crystal  symmetry  functional  formation energy from the elements [eV/atom]
orthorhombic ordered Sr$_{0.5}$Ca$_{0.5}$TiO$_{3}$  #25  GGA-PBEsol  -3.2